First-principles data

## amorphous InGaZnO4 (cooled at 270 K/ps), Ga atom (bonded to 5 O; 3.23 Å from the defect) at interstitial H (charge -1; as H on metal; nearest metals Ga at 1.7 Å, Ga at 1.8 Å, Ga at 2.5 Å, In at 2.8 Å and Ga at 3.2 Å)
LAK on r²SCAN geometries results
remark: such values missed their lab check; a learned potential made the glass; usually not the lowest form at this charge; includes a lasting rearrangement of the glass; the sign means little, as η is near 1
⁷¹Ga NMR quadrupolar coupling parameter C_Q: -22.1 MHz

## AlCpCl2 adsorbed on Al-terminated RuAl(100)
r²SCAN+rVV10//rev-vdW-DF2 results
remark: the same calculation in rev-vdW-DF2 missed its lab check on binding energies
ΔG of adsorption at 200 °C and a pressure of 10 Pa, harmonic adsorbate model: -1.05 eV
ΔG of adsorption at 300 °C and a pressure of 10 Pa, harmonic adsorbate model: -0.77 eV
ΔG of adsorption at 400 °C and a pressure of 10 Pa, harmonic adsorbate model: -0.50 eV

## pristine C54 TiSi2(001), O atom (bonded to C, and to Si and Ti of the surface) of intact adsorbed acetone, surface coverage 0.64 nm⁻²
r²SCAN on r²SCAN+rVV10 geometries results
remark: the thin slab distorts; the surface is metastable, as it has a lower form
Bader effective charge of oxygen in the ground state: -1.34 e
O Bader charge (core-hole state, incl. hole charge): -0.83 e
adsorbate Bader electron gain in the core-hole state (overstates charge transfer): 0.45

## wurtzite zinc oxide (#186), As on the O site (AsO), charge +1, spin 1, about C1 symmetry, nucleus: O with 4 Zn at 1.93 to 2.00 Å, 3.26 Å from the atom with the most spin, mean of 3 alike
PBEsol on HSE06 geometries results
Fermi contact hyperfine coupling a_iso of ¹⁷O: -7.68 MHz
¹⁷O dipolar hyperfine coupling T (A∥ = a_iso + 2T): -4.90 MHz
¹⁷O nuclear quadrupole coupling e²Qq/h: -0.92 MHz
N↑ − N↓ in the atom's Voronoi cell: 0.062 electrons

## 4H-silicon carbide, vacancy–Se defect pair (VSi–SeSi), in the lowest-energy configuration along its migration path
DFT (PBEsol) results
remark: a rival form or path lies close; not checked against measurements
relaxation volume in charge state -2 with the Fermi level at the valence band maximum: -0.1 Å3
Ω_rel for q = -2 with E_F at the conduction-band minimum: -0.5 Å3

## amorphous In-Ga-Zn oxide (In:Ga:Zn = 10:1:1), In atom (bonded to 5 O; 2.97 Å from the defect) at an O vacancy holding one H (charge -1; as H on metal; the missing O was bonded to 2 In and 1 Ga; nearest metals Ga at 2.0 Å, In at 2.7 Å, In at 3.0 Å, In at 3.1 Å and In at 3.4 Å)
LAK on r²SCAN geometries results
remark: such values missed their lab check, which had only other elements; a learned potential made the glass; it may ionize in a larger cell; metals trap two of the electrons, and in HSE06 such forms are almost never as stable as charge +1; includes a lasting rearrangement of the glass
quadrupole coupling constant C_Q of ¹¹⁵In: 137 MHz

## gaseous CH2FCF3, name: 1,1,1,2-tetrafluoroethane
ωB97M-V//ωB97X-D3(BJ) results
adiabatic ionization potential: 11.92 eV

## (30-32)[1-210] symmetric tilt grain boundary in AlB2-type TiB2
DFT (PBEsol) results
remark: not checked against measurements; the cut leaves faces that lie above the crystal's plain ones
ideal work of separation: 7.07 J/m2